Simulation summary

DFT-PBEsol gives In2AlNSb2 [P3m1] an average DOS within approximately ±0.2 eV of the Fermi level of 0.216 states/eV per atom.
DFT-PBE predicts that SnPb$_2$CGe$_2$ [I-4m2] has an average DOS within approximately ±0.2 eV of the Fermi level of 0.289 states/eV per atom.
DFT-PBEsol predicts that a (0 1 0) slab of Hf$_4$CN$_3$ [C2/m] (6.4 Å film) has an average DOS within approximately ±0.2 eV of the Fermi level of 0.486 states/eV per atom.
DFT-PBE gives a (1 1 1) slab of L12 Fe$_3$Pt [Pm-3m] (8.6 Å film) (remark: doubtful) an average DOS within approximately ±0.2 eV of the Fermi level of 1.214 states/eV per atom.
PBE+rVV10L predicts that a (10-10) slab of In [P6$_3$/mmc] (5.7 Å film) has an average DOS within approximately ±0.2 eV of the Fermi level of 0.488 states/eV per atom.
DFT-PBEsol predicts that CrB-type NiB has an average DOS within approximately ±0.2 eV of the Fermi level of 0.303 states/eV per atom and a Fermi-surface average of v$_F$ of 4.319 10⁵ m/s.
DFT-PBEsol gives the (101) surface of Ni2TlS2 [I4/mmm] (7.1 Å film) an average DOS within approximately ±0.2 eV of the Fermi level of 0.957 states/eV per atom.
DFT-PBEsol predicts that a (11-20) slab of Zr$_2$CN [R-3m] (8.2 Å film) has an average DOS within approximately ±0.2 eV of the Fermi level of 0.323 states/eV per atom.
DFT-PBE gives a (1 1 0) slab of WGeSi [I4mm] (18.4 Å film) an average DOS within approximately ±0.2 eV of the Fermi level of 0.482 states/eV per atom.
DFT-PBE predicts that a (1 1 0) slab of rock-salt TiN (10.5 Å film) has an average DOS within approximately ±0.2 eV of the Fermi level of 0.471 states/eV per atom.
DFT-PBE predicts that a (1 1 0) slab of B2 CoFe (6.0 Å film) has an average DOS within approximately ±0.2 eV of the Fermi level of 0.763 states/eV per atom, a spin polarisation in the vicinity of the Fermi level of -47.30 % and a largest atomic spin magnetic moment of 2.898 Bohr magnetons.
PBE+D3 gives the (11-20) surface of ZnAl [R-3m] (4.3 Å film) (remark: doubtful: the k-mesh, or the interpolation on it, may be too coarse) an average DOS within approximately ±0.2 eV of the Fermi level of 0.425 states/eV per atom.
PBE+D3(BJ) predicts that a sheet of As [Cmce] (2 layers) has an average DOS within approximately ±0.2 eV of the Fermi level of 0.054 states/eV per atom.
DFT (r2SCAN) predicts that a slab model of the (010) surface of CoNiSi$_2$ (about 12 Å thick (on the ordered crystal's own axes), with Ir for the outermost Co) has an average DOS within approximately ±0.2 eV of the Fermi level of 0.395 states/eV per atom.
DFT-PBEsol predicts that a slab model of the (0001) surface of Zr$_3$Al (about 10 Å thick, with Hf for the outermost Zr) has an average DOS within approximately ±0.2 eV of the Fermi level of 1.449 states/eV per atom.
DFT-PBEsol predicts that a slab model of the (11-20) surface of PdAu (about 7 Å thick ({110} on the underlying cubic axes)) has an average DOS within approximately ±0.2 eV of the Fermi level of 0.812 states/eV per atom.
DFT (r2SCAN) predicts that a (11-20) slab of hR6-CaSi$_2$ (5.8 Å film) has an average DOS within approximately ±0.2 eV of the Fermi level of 0.416 states/eV per atom.
revPBE predicts that the (001) surface of CoPtGeSi [P21] (11.0 Å film) has an average DOS within approximately ±0.2 eV of the Fermi level of 0.427 states/eV per atom.
DFT (r2SCAN) gives Nb$_2$CN [R-3m] an average DOS within approximately ±0.2 eV of the Fermi level of 0.284 states/eV per atom and a Fermi-surface average of v$_F$ of 7.698 10⁵ m/s.
DFT-PBEsol gives a (1 1 1) slab of bcc Fe [Im-3m] (7.2 Å film) an average DOS within approximately ±0.2 eV of the Fermi level of 1.276 states/eV per atom, a spin polarisation in the vicinity of the Fermi level of 8.47 % and a largest atomic spin magnetic moment of 2.742 Bohr magnetons.
DFT-PBEsol gives a (11-20) slab of Li$_3$InGa [R3m] (6.8 Å film) an average DOS within approximately ±0.2 eV of the Fermi level of 0.439 states/eV per atom.
DFT-PBE gives ordered Zr$_{0.25}$Ti$_{0.75}$N [C2/m] an average DOS within approximately ±0.2 eV of the Fermi level of 0.421 states/eV per atom.
DFT-PBE gives IrO2 [P42/mnm] an average DOS within approximately ±0.2 eV of the Fermi level of 0.511 states/eV per atom.
DFT (r2SCAN) gives a slab model of the (001) surface of MoGe$_2$ (about 8 Å thick, with As for the outermost Ge) (remark: doubtful) an average DOS within approximately ±0.2 eV of the Fermi level of 0.657 states/eV per atom.
revPBE gives PdPtTe$_2$ [R3m] an average DOS within approximately ±0.2 eV of the Fermi level of 0.491 states/eV per atom and a Fermi-surface average of v$_F$ of 7.971 10⁵ m/s.
DFT (LDA) predicts that a 2D sheet of VSe$_2$ [P-3m1] (2 layers) has an average DOS within approximately ±0.2 eV of the Fermi level of 0.811 states/eV per atom.
DFT-PBE predicts that a (1 0 0) slab of NbReSi$_4$ [C2/m] (4.0 Å film) has an average DOS within approximately ±0.2 eV of the Fermi level of 1.054 states/eV per atom.
DFT-PBEsol gives a (0 1 0) slab of CoPtNiAl$_3$ [Amm2] (4.1 Å film) an average DOS within approximately ±0.2 eV of the Fermi level of 0.733 states/eV per atom and a largest atomic spin magnetic moment of 0.000 Bohr magnetons.
WC predicts that In$_2$CTe [R3m] (remark: doubtful) has an average DOS within approximately ±0.2 eV of the Fermi level of 0.015 states/eV per atom.
DFT-PBE gives a (1 0 1) slab of CuO [P4$_2$/mmc] (10.2 Å film) an average DOS within approximately ±0.2 eV of the Fermi level of 0.618 states/eV per atom.
WC gives a (1 0 0) slab of ZrTa$_2$ [I4/mmm] (8.4 Å film) an average DOS within approximately ±0.2 eV of the Fermi level of 1.290 states/eV per atom.
optB86b-vdW gives Rb$_3$Bi [P6$_3$/mmc] (remark: doubtful) an average DOS within approximately ±0.2 eV of the Fermi level of 0.092 states/eV per atom.